the reaction RuCl4(g) + 4 Al(CH3)3(g) → Ru(s) + 4 Al(CH3)2Cl(g) + 4 CH3(g)
functional: rev-vdW-DF2
remark: this method missed its lab check, putting depositions too far uphill
electronic reaction energy: 0.46 eV
reaction free energy with each gas at 1 bar (200 °C): -1.85 eV
reaction free energy with each gas at 1 bar (300 °C): -2.26 eV
reaction free energy with each gas at 1 bar (400 °C): -2.67 eV

reaction Rh(CH2CHCH2)3(g) + 9 (CH3)2NNH2(g) → Rh(s) + 9 CH3NCH2(g) + 9 HCN(g) + 33/2 H2(g)
functional: rev-vdW-DF2
remark: this method missed its lab check, putting depositions too far uphill
electronic reaction energy: 15.89 eV
reaction free energy with each gas at 1 bar (200 °C): -5.51 eV
reaction free energy with each gas at 1 bar (300 °C): -9.02 eV
reaction free energy with each gas at 1 bar (400 °C): -12.57 eV